We ran r2SCAN on ZnTe (F-43m) with a substitutional phosphorus concentration of 1.1×10²¹ cm⁻³ (6.25% of the tellurium sublattice) (ordered neutral dopants, r2SCAN+rVV10 lattice parameters of the pristine host, spin-orbit coupling neglected) (remark: the same calculation in HSE06 missed its lab check) and found that its calculated change in E_g on adding as many holes to the undoped host in jellium is 0.020 eV, its blue shift of the absorption edge of the undoped host at the same hole concentration in jellium is 0.472 eV, its optical effective mass m*_opt of the dopant-free host with as many holes and a uniform neutralizing background is 0.547 m_e and its unscreened plasma frequency ħω_p (undoped host, same hole density, compensating jellium) is 1.67 eV.
When substitutional S on the O site in beta-Ga2O3 (charge +2, at a 3-fold site of O, C1 symmetry, atom: the defect's S, with 1 O and 3 Ga as neighbours) is calculated with r2SCAN, the on-site force constant along the stiffest axis (all other atoms fixed) is 24.3 eV/Å², the middle eigenvalue of the on-site force-constant matrix with all other atoms held fixed is 20.1 eV/Å² and the on-site IFC (softest axis, other atoms fixed) is 10.4 eV/Å².
When an individual Zn atom on the (110) surface of Rh is calculated with transition-state theory on PBEsol (remark: the same calculation in r2SCAN+rVV10 missed its lab check on barriers), the single-path hopping rate in the most favorable direction at 25 °C is 1.7e+06 s⁻¹, the single-path hopping rate in the most favorable direction at 100 °C is 2.9e+07 s⁻¹, the single-path hopping rate in the most favorable direction at 250 °C is 7.1e+08 s⁻¹ and the single-path hopping rate in the most favorable direction at 400 °C is 4.3e+09 s⁻¹.
We ran optB88-vdW//rev-vdW-DF2 on the reaction MoO2(acac)2(g) + H2(g) → Mo(s) + 6 CO(g) + 4 CH4(g) (acac: acetylacetonate) (remark: this method missed its lab check, putting depositions too far uphill) and found that its electronic reaction energy ΔE_r is 6.16 eV, its ΔG_rxn (200 °C, each gas at 1 bar) is -0.22 eV, its ΔG_rxn (300 °C, each gas at 1 bar) is -1.44 eV and its ΔG_rxn (400 °C, each gas at 1 bar) is -2.64 eV.
We ran r2SCAN on H_i in a-In-Al-Zn-O (In:Al:Zn = 3:1:2) (-1 charge, hydroxyl H on an O linked to In at 2.17, 2.21, 2.36 Å, next O at 1.83 Å from H) (remark: a learned potential made the glass; this method's wavenumbers just missed their lab check) and found that its harmonic vibrational frequency of the O-H stretch is 3366 cm-1, its O–H bond distance is 0.982 Å and its q_Bader(H) is 0.59 e.
When a complex of antisite Si on the N sublattice and substitutional Mg on the Si site in β-Si3N4 (charge 0, spin 1/2, on the N site with 3 Si at a mean 1.73 Å, about Cs symmetry, nucleus: Si with 3 N at 1.74 to 1.77 Å and 1 Mg at 2.45 Å, 3.11 Å from the atom with the most spin) is calculated with r2SCAN on HSE06 geometries (remark: the isotropic part lacks core polarization), the ²⁹Si isotropic hyperfine coupling constant is -551 MHz and the A_dip(²⁹Si) (A∥ = A_iso + 2A_dip) is -34.2 MHz.
We ran r2SCAN on a complex of a Si monovacancy and substitutional Ge on the Si site in 4H-SiC (Si(k) and Si(k) sites, total magnetization 2 μ_B (q = -2) and 1 μ_B (q = -3)) (remark: the spin is unsure; the pair isn't bound at some charges; such values missed their lab check) and found that its photoluminescence linewidth at 0 K for recombination of a valence-band hole with the defect in charge state -3 is 0.32 eV.
We ran PBEsol on r2SCAN+rVV10 geometries on a (0001) slab in vacuum with 7 cation layers cleaved from bulk wurtzite ZnO (space group P6_3mc) (2×2 cell, 2 OH⁻ on the positive face and 2 H⁺ on the negative face, 1 Mg substituting Zn per 36 Å² cell, dopants in the middle layers) (remark: not checked against measurements) and found that its solution energy (taking up rock-salt MgO and giving off wurtzite ZnO) is 0.189 eV per Mg.
We ran HSE06 on a Ge dangling bond (backed by two Ge and one Si) with added SH near the interface of SiO2 on relaxed Si0.25Ge0.75(001) (at a depth of 0.5 Å in the Si0.25Ge0.75 from interface 2) (remark: one site in one model; the passivant also bonds to other atoms; its rebonding leaves an atom further out short of a bond; its depth differs with its charge; this method missed its lab check) and found that its Fermi contact coupling of 73Ge at the atom carrying the most spin, charge state +1 is -142.0 MHz.
When a freestanding 1.28-nm-thick (100)-oriented thin film of NiSi (Pnma, no. 62) (20 atomic planes, both surfaces ending in Si 0.87 Å above the adjacent Ni plane as cut, ordered O overlayer adsorbed on the upper surface at 5.4 atoms nm⁻², current in the [010] direction at 300 K, from atomic-sphere projections) is calculated with r2SCAN, the relative contribution of adsorbed oxygen to the ballistic conductance is 1.7 %, the fraction of the ballistic conductance carried by layer 1 from the top (Si) is 0.9 %, the fraction of the ballistic conductance carried by layer 2 from the top (Ni) is 11.4 %, the fraction of the ballistic conductance carried by layer 3 from the top (Ni) is 5.9 %, the fraction of the ballistic conductance carried by layer 4 from the top (Si) is 2.2 % and the fraction of the ballistic conductance carried by layer 5 from the top (Si) is 1.4 %.
When an added O atom (bonded to 6 Ti at 2.13 to 2.25 Å; 1.2 Å into the electrode from the electrode's outer plane that the polarization points towards) at O on N's site (1.2 Å into the electrode from the electrode's outer plane that the polarization points towards) in a stack of orthorhombic Hf0.5Zr0.5O2 sandwiched between two TiN(111) electrodes is calculated with PBEsol ΔSCF on r2SCAN geometries (remark: atoms' shifts narrowly missed their lab check; one small model of the interface; the stack's own moments are left out), the Fermi-level-referenced O 1s binding energy (calibrated with one measured line) is 531.87 eV.
We ran HSE06 on r2SCAN+rVV10 geometries on ZnO:S (wurtzite, 8.33% of anion sites substituted) (mechanically free, Zn48O44S4 cell, homogeneous polarity inversion along the layered hexagonal pathway) and found that its calculated bandgap (at the transition state) is 2.50 eV.